Calculated properties

Compound & Symmetry & System & Theory & Remark & Surface energy γ [J m⁻²] \\
\hline
WHfO$_4$ (100) surface & Pmmm & 7.6 Å film & optB86b-vdW & doubtful: it includes the strain energy of another functional's geometry & 1.8 \\